Q: What does r2SCAN give for a Si vacancy with added 4 H near the interface of SiO2 on 4H-SiC(11-20) (2.3 Å into the 4H-SiC from interface 1) (remark: one site in one model; the defect moves or rebonds away from this site; its rebonding leaves an atom further out short of a bond; not checked against measurements)?
A: The binding energy (positive if bound) relative to 4 free H atoms (Fermi level at the VBM of 4H-SiC) is 12.82 eV and the binding energy (positive if bound) relative to 4 free H atoms (Fermi level at mid-gap of 4H-SiC) is 14.86 eV.

Q: What does HSE06 give for a V_Si-4H complex near the Si3N4/Si(001) interface (3.8 Å into the Si from interface 1) (remark: one site in one model; the defect moves or rebonds away from this site; includes a wider rearrangement of the stack; not checked against measurements)?
A: The binding energy (positive if bound) relative to 4 free H atoms (Fermi level at the CBM of Si) is 11.31 eV.